Crystal, Space group, Theory, Theoretical band gap [eV]
RbSr3Cu11FeO16, Cm, HSE, 2.1
Mo2Ru2N, P63/mmc, r²SCAN, 0.0
PbCu16Be7Ge7SiTe32, P1, HSEsol, 0.8
Rb3Mg3CH3Br8, Ama2, HSE, 4.9
Li31MnO8SeCl15, Cm, HSE, 4.6
Ba4Mn3Th(PO4)8, C2/m, r2SCAN+U, 1.9
Pb31TeSe32, C2/m, HSEsol, 0.3
GaVO4 (gallium vanadate), Cmcm, HSE, 4.8
Tc3Si, Fm-3m, r²SCAN, 0.0
CsScZr2SbTe, P4mm, r²SCAN, 0.0
Ta2Ni4Ir3Al6, R3m, r²SCAN, 0.0
Ra2CeOsO6, R-3m, HSE, 1.2
Ba3Sc4O9, R-3m, HSE, 5.0
K40BiCu7O16Se8, Imm2, HSEsol, 1.4
NaBeN, P4/nmm, HSE, 3.0
K3TaNb2O9, Cmm2, HSE, 3.1